{"compound": "AlIn2Sb2As", "space_group": "P3m1", "method": "PET-OMat-S (machine-learned potential)", "formation energy [eV per atom]": -0.17}
{"compound": "Ni3CuRb2F12", "space_group": "R-3m", "method": "PBE+U", "formation energy [eV per atom]": -2.33}
{"compound": "TeMoO6", "space_group": "P4/mmm", "method": "PBEsol", "formation energy [eV per atom]": -1.37}
{"compound": "WTiO5", "space_group": "I4mm", "method": "LDA", "remark": "doubtful: it includes the strain energy of another functional's geometry", "formation energy [eV per atom]": -2.72}
{"compound": "antiperovskite TlTi3N", "method": "PET-OMat-S (machine-learned potential)", "formation energy [eV per atom]": -0.79}
{"compound": "Mg2SbCl", "space_group": "R3m", "method": "PBEsol", "formation energy [eV per atom]": -0.66}
{"compound": "tetradymite-type Bi2Se2Te", "measured": "formation enthalpy -128 kJ/mol", "method": "r2SCAN+rVV10", "formation energy [eV per atom]": -0.35}
{"compound": "W2NaO4", "space_group": "Fd-3m", "method": "PBEsol", "formation energy [eV per atom]": -1.46}
{"compound": "ScHF2", "space_group": "P4/mmm", "method": "PBEsol", "formation energy [eV per atom]": -2.75}
{"compound": "ZrAl2PbO6", "space_group": "R32", "method": "SevenNet-l3i5 (machine-learned potential)", "formation energy [eV per atom]": -2.51}
{"compound": "Rh2La3", "space_group": "R-3", "method": "PBEsol", "formation energy [eV per atom]": -0.60}
{"compound": "Ga2InSb3", "space_group": "C2221", "method": "r2SCAN", "remark": "doubtful: it includes the strain energy of another functional's geometry", "formation energy [eV per atom]": -0.23}
{"compound": "SnTiTe4", "space_group": "P-3m1", "method": "r2SCAN", "remark": "doubtful: it includes the strain energy of another functional's geometry", "formation energy [eV per atom]": -0.44}
{"compound": "AlIn2YN4", "space_group": "Pmm2", "method": "PET-OMat-S (machine-learned potential)", "formation energy [eV per atom]": -0.47}
{"compound": "MgFeClBr3", "system": "sheet", "method": "PBEsol", "formation energy [eV per atom]": -1.13}
{"compound": "SnCu2GeO4", "space_group": "Cm", "method": "LDA", "remark": "doubtful: it relaxed to a cell whose proportions differ from the given one's by over 8%", "formation energy [eV per atom]": -0.95}
{"compound": "Ga2MgSb2", "space_group": "R-3m", "method": "WC", "formation energy [eV per atom]": -0.13}
{"compound": "AlB2N2P", "space_group": "Cm", "method": "PW91", "remark": "doubtful: it includes the strain energy of another functional's geometry", "formation energy [eV per atom]": -0.66}
{"compound": "Ga3AsSb2", "space_group": "I-4m2", "method": "PBEsol", "formation energy [eV per atom]": -0.16}
{"compound": "CoIr7Zr4", "space_group": "C2/m", "method": "r2SCAN", "remark": "doubtful: it includes the strain energy of another functional's geometry", "formation energy [eV per atom]": -0.69}
{"compound": "CuCd2GaS4", "space_group": "I-42m", "method": "PBE", "formation energy [eV per atom]": -0.60}
{"compound": "NaCuVN2", "space_group": "P-4m2", "method": "PET-OMat-S (machine-learned potential)", "formation energy [eV per atom]": -0.29}
{"compound": "In5P3Sb2", "space_group": "Cm", "method": "PBEsol", "formation energy [eV per atom]": -0.12}
{"compound": "Al3In3N2As4", "space_group": "P3m1", "method": "PBEsol", "formation energy [eV per atom]": -0.14}
{"compound": "Pb9Si", "space_group": "R3m", "method": "r2SCAN+rVV10", "remark": "doubtful: it includes the strain energy of another functional's geometry", "formation energy [eV per atom]": 0.30}
{"compound": "wurtzite SiGe", "space_group": "P63mc", "method": "PBE+SOC", "remark": "doubtful: it includes the strain energy of another functional's geometry", "formation energy [eV per atom]": 0.06}
{"compound": "CoCu2Au", "space_group": "F-43m", "method": "rVV10", "formation energy [eV per atom]": 0.22}
{"compound": "Zr2HfN3", "space_group": "C2/m", "method": "PBEsol", "formation energy [eV per atom]": -1.98}
{"compound": "ZnIn2Se4", "space_group": "Fd-3m", "method": "r2SCAN", "formation energy [eV per atom]": -0.71}
{"compound": "SiAs2O7", "space_group": "P63/m", "method": "MACE-MPA-0 (machine-learned potential)", "formation energy [eV per atom]": -1.70}
{"compound": "AlYLa2O6", "space_group": "P3m1", "method": "SevenNet-l3i5 (machine-learned potential)", "formation energy [eV per atom]": -3.03}
{"compound": "Sn2TiGeO8", "space_group": "P-1", "method": "PBEsol", "formation energy [eV per atom]": -2.09}